Calculated properties

Q: What does hybrid DFT (HSE06) give for tetragonal SrMg<sub>2</sub>InGe(100) surface [I4mm] (9.1 Å thick film) (remark: doubtful)?
A: The work function is 3.35 eV.

Q: What does SevenNet-l3i5 (machine-learned potential) give for Mo<sub>V</sub> in orthorhombic VPd<sub>4</sub>Cu<sub>3</sub> [Pmma] (site fraction 1/4)?
A: The substitution energy is 0.81 eV.

Task: estimate the HSE03 result for Ag substituting for Pt in SrMg2PtSi [I4mm] (1 in 5).
Answer: density of states within about 0.4 eV of the Fermi level 0.343 states/eV per atom

Task: estimate the PBEsol+DMFT result for Pd<sub>Ga</sub> in β-gallium selenide [P6<sub>3</sub>/mmc] (site fraction 1/16).
Answer: largest lasting moment of a d shell in the paramagnet 0.079 μB and largest instantaneous moment of a d shell 0.717 μB

Q: What does hybrid DFT (HSE06) give for a nanosheet of GaAlSe<sub>3</sub>?
A: The calculated widest gap near the Fermi level is 2.613 eV and the calculated gap between filled and empty levels is 2.613 eV.

Q: What does DD-RSH-CAM give for a neutral Sr vacancy (site 2 of 2) in Sr4CaTe5 [I4/mmm] (30-atom cell) (remark: doubtful: the moment doesn't fit the electron count, so bands are partly filled on this k-mesh)?
A: The calculated widest gap near the Fermi level is 1.637 eV, the calculated gap between filled and empty levels is 0.000 eV, the net spin moment of the cell is 1.25 μB and the largest spin moment on one atom is 0.632 μB.

Q: What does DFT (r2SCAN) give for a neutral Ga vacancy (site 2 of 3) in InGa3PAs3 [R3m] (32-atom cell, from the pure elements)?
A: The formation energy is 4.03 eV.

Q: What does mBEEF give for F<sub>B</sub> in AlB2-type scandium diboride [P6/mmm] (site fraction 1/16)?
A: The density of states within about 0.4 eV of the Fermi level is 0.266 states/eV per atom.

Task: estimate the PET-OMAD-S (machine-learned potential) result for hexagonal Mg<sub>3</sub>La<sub>3</sub>Ir<sub>2</sub>Au(10-10) surface [P-62m] (6.5 Å thick film).
Answer: surface energy 1.03 J/m2

Q: What does PET-OMat-S (machine-learned potential) give for monoclinic Au<sub>4</sub>Ag<sub>2</sub>Cd<sub>2</sub>Sn [C2/m]?
A: The elastic Debye temperature is 151.1 K.

Task: estimate the hybrid DFT (HSE06) result for O<sub>i</sub><sup>0</sup> in tetragonal RbLiTe [P4/nmm] (48-atom cell, chemical potentials of the pure elements).
Answer: formation energy -1.00 eV

Q: What does DFT (r2SCAN) give for triclinic MgCu<sub>3</sub>Zn<sub>9</sub> [P-1]?
A: The lattice constant a is 4.986 Å, the lattice constant b is 6.476 Å and the lattice constant c is 6.584 Å.

Q: What does DFT (PBEsol) give for Va<sub>F</sub><sup>0</sup> (site 6 of 6) in triclinic BaVSnF<sub>6</sub> [P1] (supercell size: 27 atoms)?
A: The mean outward shift of the defect site's first shell of neighbours is -0.108 Å and the largest shift of a host atom is 0.737 Å.

Q: What does TM give for V<sub>Ti</sub><sup>0</sup> (next to 8 Ti) in rhombohedral Ti<sub>4</sub>Rh<sub>3</sub> [R-3] (rhodium-rich, 28 atoms/cell) (remark: doubtful: it includes the strain energy of another functional's geometry)?
A: The formation energy is 0.19 eV.

Q: What does PBEsol+DMFT give for tetragonal MnAu<sub>7</sub> [I4/mmm]?
A: The largest lasting moment of a d shell in the paramagnet is 3.902 μB and the largest instantaneous moment of a d shell is 3.970 μB.

Task: estimate the r2SCAN+SOC result for Ta<sub>Hf</sub> (site 2 of 2) in rhombohedral HfAs [R3m] (site fraction 1/14).
Answer: density of states within about 0.4 eV of the Fermi level 0.348 states/eV per atom

Q: What does DFT (r2SCAN) give for Al substituting for Ga (site 2 of 3) in Sr2Pt3AuGa4 [C222] (1 in 12)?
A: The density of states within about 0.4 eV of the Fermi level is 0.470 states/eV per atom.

Q: What does r2SCAN+D3(BJ) give for V<sub>Se</sub><sup>0</sup> (site 1 of 5) in trigonal ordered GaTe<sub>0.125</sub>Se<sub>0.625</sub>S<sub>0.25</sub> [P3m1] (48-atom cell, chemical potentials of the pure elements)?
A: The formation energy is 3.20 eV.

Task: estimate the HSE03 result for tetragonal ScAg<sub>4</sub> [I4/m].
Answer: calculated band gap 0.00 eV

Task: estimate the DFT (LDA) result for monoclinic CoCu<sub>4</sub>Al<sub>5</sub>(100) surface [C2/m] (20.0 Å thick film).
Answer: density of states within about 0.2 eV of the Fermi level 0.391 states/eV per atom

Q: What does PET-OMat-S (machine-learned potential) give for Co<sub>Cr</sub> in tetragonal dichromium boride (Cr<sub>2</sub>B) [I4/mcm] (site fraction 1/16)?
A: The substitution energy is 0.27 eV.

Task: estimate the MACE-MPA-0 (machine-learned potential) result for hexagonal LaRh<sub>2</sub>(10-10) surface [P6<sub>3</sub>/mmc] (4.6 Å thick film).
Answer: surface energy 1.26 J/m2

Task: estimate the WC result for tetragonal ordered Mg<sub>0.5</sub>Cd<sub>0.5</sub>S<sub>0.75</sub>Se<sub>0.25</sub> [P4/mmm].
Answer: density of states within about 0.4 eV of the Fermi level 0.085 states/eV per atom

Q: What does WC give for HfZrSiGeO8 [I-4m2] (remark: doubtful: it includes the strain energy of another functional's geometry)?
A: The energy of mixing from Hf2SiGeO8 and Zr2SiGeO8 in the I-4m2 structure is -0.429 meV/atom.